Computed values

We ran HSE06 on r²SCAN geometries on S interstitial at the 30° Shockley partial dislocation in cubic Si (Fd-3m) (Burgers vector 1/6⟨112⟩, line along ⟨110⟩, glide plane (111), core structure: glide set, with its core atoms paired along the line, one defect per 15.4 Å of line) (remark: not checked against measurements) and found that its thermodynamically stable defect charge state at the core, midgap Fermi level is 0.00 e and its thermodynamically stable defect charge state in bulk, midgap Fermi level is 0.00 e. When an isolated Ru atom dissolved interstitially in an amorphous Si-rich SiN:H dielectric (H atomic fraction 13%) (Fermi level in the centre of the gap) is calculated with DD-PBE0 on r²SCAN geometries (remark: not checked against measurements; the glass is a bond-switching model), the energetically favoured charge state is 0.00 e. When germanium interstitial in amorphous InGaZnO<sub>4</sub> (Fermi level in the centre of the gap) is calculated with HSE06 on r²SCAN geometries (remark: not checked against measurements; a learned potential made the glass; the cell was lower at charge +3, which isn't counted), the energetically favoured charge state is 4 e. We ran HSE06 on r²SCAN geometries on Mn_Ga at the Ga core of the 30° Shockley partial dislocation in cubic gallium arsenide (GaAs) (F-43m) (Burgers vector 1/6⟨112⟩, line along ⟨110⟩, glide plane (111), core structure: glide set, with its core atoms paired along the line, one defect per 16.0 Å of line) (remark: not checked against measurements) and found that its thermodynamically stable defect charge state at the core, midgap Fermi level is -1 e, its thermodynamically stable defect charge state in bulk, midgap Fermi level is -1 e and its ε(0/-1) − E<sub>VBM</sub> in the bulk is 0.09 eV. We ran r2SCAN on sodium interstitial in amorphous MgAl<sub>2</sub>O<sub>4</sub> (Fermi level in the centre of the gap) (remark: not checked against measurements; a learned potential made the glass) and found that its energetically favoured charge state is 1 e. We ran HSE06 on r²SCAN geometries on calcium interstitial in amorphous SiO<sub>2</sub> (Fermi level in the centre of the gap) (remark: not checked against measurements; a learned potential made the glass) and found that its energetically favoured charge state is 2 e. We ran PBEsol on r²SCAN geometries on an extra Cu atom in amorphous SiO2 of low density (Fermi level at mid-gap) (remark: not checked against measurements; the glass is a bond-switching model) and found that its energetically favoured charge state is 1 e. When copper interstitial in amorphous Sc<sub>2</sub>O<sub>3</sub> (Fermi level in the centre of the gap) is calculated with DD-PBE0 on r²SCAN geometries (remark: not checked against measurements; a learned potential made the glass), the energetically favoured charge state is 1 e. We ran DD-PBE0 on r²SCAN geometries on an extra Ru atom in amorphous Si4O5N2 (Fermi level at mid-gap) (remark: not checked against measurements; a learned potential made the glass) and found that its energetically favoured charge state is 0.00 e. When scandium interstitial in amorphous Al<sub>2</sub>O<sub>3</sub> (Fermi level in the centre of the gap) is calculated with DD-PBE0 on r²SCAN geometries (remark: not checked against measurements; a learned potential made the glass), the energetically favoured charge state is 3 e. We ran r²SCAN+rVV10 on r²SCAN geometries on an additional potassium atom in an a-C:H matrix with 36 atomic percent hydrogen (Fermi level in the centre of the gap) (remark: not checked against measurements; the glass is a bond-switching model) and found that its energetically favoured charge state is 1 e. When an extra Ca atom in fluorosilicate glass (SiOF) with 7% F (Fermi level in the centre of the gap) is calculated with PBEsol on r²SCAN geometries (remark: not checked against measurements; the glass is a bond-switching model), the energetically favoured charge state is 2 e.